Formula & Space group & System & Method & Remark & Result \\
\hline
monoclinic ZrO2 & - & pair made of oxygen-site fluorine and zirconium-site scandium, net charge 0, at the O lattice position having 3 Zr atoms 2.05 to 2.16 Å away & r2SCAN meta-GGA & such values missed their lab check & initial-state chemical shift of the oxygen 1s binding energy for one atom 3.3 Å from the centre of the defect, referenced to the perfect lattice 0.07 eV; initial-state chemical shift of the oxygen 1s binding energy for one atom 3.5 Å from the centre of the defect, referenced to the perfect lattice 0.04 eV; O 1s core-electron binding energy shift ΔCEBE referenced to defect-free bulk (initial-state model, mean of 2 atoms at a distance of 3.6 Å from the defect centre) 0.07 eV; initial-state chemical shift of the oxygen 1s binding energy for one atom 3.7 Å from the centre of the defect, referenced to the perfect lattice 0.05 eV; initial-state chemical shift of the oxygen 1s binding energy for one atom 4.8 Å from the centre of the defect, referenced to the perfect lattice 0.14 eV; initial-state chemical shift of the oxygen 1s binding energy for one atom 5.1 Å from the centre of the defect, referenced to the perfect lattice 0.18 eV \\
HfZrO4 & Pc & Y on Hf's site next to interstitial H, polar orthorhombic phase, Hf and Zr in alternate (001) planes, charge -2 & r2SCAN meta-GGA & such values missed their lab check & initial-state chemical shift of the oxygen 1s binding energy for one atom 4.2 Å from the centre of the defect, referenced to the perfect lattice -0.44 eV \\
low quartz (SiO2) & - & pair made of silicon-site hafnium and an interstitial copper atom, charge state +1 & r2SCAN meta-GGA & such values missed their lab check & O 1s core-electron binding energy shift ΔCEBE referenced to defect-free bulk (initial-state model, mean of 2 atoms at a distance of 1.5 Å from the defect centre) 1.40 eV; O 1s core-electron binding energy shift ΔCEBE referenced to defect-free bulk (initial-state model, mean of 2 atoms at a distance of 2.9 Å from the defect centre) 0.53 eV; Si 2p core-electron binding energy shift ΔCEBE referenced to defect-free bulk (initial-state model, mean of 2 atoms at a distance of 2.9 Å from the defect centre) 0.76 eV; O 1s core-electron binding energy shift ΔCEBE referenced to defect-free bulk (initial-state model, mean of 2 atoms at a distance of 3.3 Å from the defect centre) 1.62 eV; initial-state chemical shift of the oxygen 1s binding energy for one atom 3.6 Å from the centre of the defect, referenced to the perfect lattice 0.80 eV; initial-state chemical shift of the oxygen 1s binding energy for one atom 3.7 Å from the centre of the defect, referenced to the perfect lattice 0.81 eV \\
hexagonal La2O3 & P-3m1 & Hf on La's site next to a vacancy of La, charge -2, on the O site with 4 La at 2.37 to 2.45 Å & r2SCAN meta-GGA & such values missed their lab check & initial-state chemical shift of the oxygen 1s binding energy for one atom 5.3 Å from the centre of the defect, referenced to the perfect lattice -0.54 eV \\
monoclinic HfO2 & P21/c, no. 14 & pair made of hafnium-site barium and hafnium-site titanium, charge state -2 & r2SCAN meta-GGA & such values missed their lab check & initial-state ΔE_B(O 1s) w.r.t. perfect crystal (one atom at r = 3.4 Å from defect center, 4th highest value of 4 site types at this r) -1.25 eV; initial-state O 1s core-level binding energy shift relative to pristine bulk for an atom 3.4 Å from the defect center (3rd highest value among 4 inequivalent site types at that distance) -1.04 eV; initial-state ΔE_B(O 1s) w.r.t. perfect crystal (one atom at r = 3.4 Å from defect center, 2nd highest value of 4 site types at this r) -0.93 eV; oxygen 1s initial-state core-level shift (CLS) in binding energy with respect to the pristine crystal, for the one atom with the highest value among 4 inequivalent types 3.4 Å from the center of the defect -0.30 eV; initial-state chemical shift of the oxygen 1s binding energy for one atom 3.8 Å from the centre of the defect, referenced to the perfect lattice -0.18 eV; initial-state chemical shift of the oxygen 1s binding energy for one atom 4.1 Å from the centre of the defect, referenced to the perfect lattice -0.79 eV \\
zircon (ZrSiO4) & - & pair made of oxygen-site fluorine and a vacant oxygen site, charge state +1 & r2SCAN meta-GGA & such values missed their lab check & initial-state chemical shift of the oxygen 1s binding energy for one atom 3.6 Å from the centre of the defect, referenced to the perfect lattice 0.51 eV; initial-state chemical shift of the oxygen 1s binding energy for one atom 3.7 Å from the centre of the defect, referenced to the perfect lattice 0.30 eV; initial-state chemical shift of the oxygen 1s binding energy for one atom 3.8 Å from the centre of the defect, referenced to the perfect lattice 0.37 eV; initial-state chemical shift of the oxygen 1s binding energy for one atom 4.5 Å from the centre of the defect, referenced to the perfect lattice 0.37 eV; initial-state chemical shift of the oxygen 1s binding energy for one atom 5.0 Å from the centre of the defect, referenced to the perfect lattice 0.48 eV \\
HfSiO4 & I41/amd & Si on Hf's site next to Si on Hf's site, charge 0 & r2SCAN meta-GGA & such values missed their lab check & O 1s core-electron binding energy shift ΔCEBE referenced to defect-free bulk (initial-state model, mean of 2 atoms at a distance of 1.3 Å from the defect centre) -0.17 eV; O 1s core-electron binding energy shift ΔCEBE referenced to defect-free bulk (initial-state model, mean of 2 atoms at a distance of 2.4 Å from the defect centre) 0.28 eV; oxygen 1s initial-state chemical shift in binding energy, referenced to the perfect lattice and averaged over the 2 atoms in the lower-valued of 2 distinct sets lying 2.8 Å from the centre of the defect -1.29 eV; mean O 1s BE shift vs. defect-free bulk in the initial-state approximation (2 atoms 2.8 Å from the defect centre, higher-valued of 2 groups at this distance) 0.84 eV; O 1s core-electron binding energy shift ΔCEBE referenced to defect-free bulk (initial-state model, mean of 2 atoms at a distance of 3.4 Å from the defect centre) 0.27 eV; oxygen 1s initial-state chemical shift in binding energy, referenced to the perfect lattice and averaged over the 2 atoms in the lower-valued of 2 distinct sets lying 3.7 Å from the centre of the defect -1.01 eV \\
bixbyite Y2O3 & - & pair made of yttrium-site calcium and yttrium-site germanium, net charge 0, at the Y lattice position having 6 O atoms 2.25 to 2.33 Å away & r2SCAN meta-GGA & such values missed their lab check & initial-state chemical shift of the oxygen 1s binding energy for one atom 1.0 Å from the centre of the defect, referenced to the perfect lattice 0.82 eV; initial-state chemical shift of the oxygen 1s binding energy for one atom 2.6 Å from the centre of the defect, referenced to the perfect lattice 1.01 eV; initial-state O 1s BE shift vs. pristine bulk (one atom at 2.7 Å from the defect center, lower-valued of 2 distinct environments there) -0.26 eV; initial-state O 1s core-level binding energy shift relative to the pristine crystal for an atom 2.7 Å from the defect center (higher value of 2 inequivalent site types at that distance) 1.01 eV; initial-state chemical shift of the oxygen 1s binding energy for one atom 2.9 Å from the centre of the defect, referenced to the perfect lattice -0.31 eV; initial-state chemical shift of the oxygen 1s binding energy for one atom 3.0 Å from the centre of the defect, referenced to the perfect lattice -0.22 eV \\